An O atom (bonded to 1 In, 1 Ga and 2 Zn; 3.80 Å from the defect) at an O vacancy holding one H (charge +1; as H on metal; the missing O was bonded to 3 Ga; nearest metals Ga at 1.6 Å, Ga at 2.1 Å, Ga at 2.7 Å, Ga at 2.8 Å and In at 3.3 Å) in a-InGaZnO4 model prepared by cooling at 3 K/ps was studied in r²SCAN (remark: such values missed their lab check; a learned potential made the glass; includes a lasting rearrangement of the glass; the sign means little, as η is near 1), where its ¹⁷O NMR quadrupolar coupling parameter C_Q equals -3.02 MHz and its electric field gradient asymmetry parameter equals 0.93. Within r2SCAN on r2SCAN+rVV10 geometries, an O atom (in C2H4O; bonded to C, and to Si of the surface; accepting an H bond from O) of reacted MeCHO (turned into C3H7O (with CH3 from the slab, on Si)) on silylated SiO2 (α-cristobalite, (101) face) with 2.4 –OSi(CH₃)₃ and 2.4 residual OH per nm² (adsorbate coverage of 0.61 per nm²) (remark: one of several forms of this termination; other products may be lower) is found to have a ground-state Bader charge of O of -1.39 e, a Bader atomic charge q(O) in the core-hole final state, hole charge counted of -0.79 e and a Bader electron gain ΔN of the adsorbate in response to core ionization (overestimates the transferred charge) of 0.34.